Calculated properties

| Formula | Symmetry | Case | Functional | Remark | S (q = -1, from the q = -2 geometry) | 1D effective phonon energy ħΩ, charge -1, -1/-2 CCD [meV] | 1D effective phonon energy ħΩ, charge -2, -1/-2 CCD [meV] | Free-to-bound emission linewidth at 0 K (hole capture in charge state -2) [eV] |
|---|---|---|---|---|---|---|---|---|
| α-quartz silicon(IV) oxide | P3₂21 | N(O)-Hᵢ associate, net spin moment: 1 μB for charge -1, 0 μB for charge -2, metastable defect configuration for charge -2 | r²SCAN | one charge is never the lowest (negative U); the pair isn't bound at some charges; one vibration describes it poorly; such values missed their lab check | 20 | 107 | 59 | 0.60 |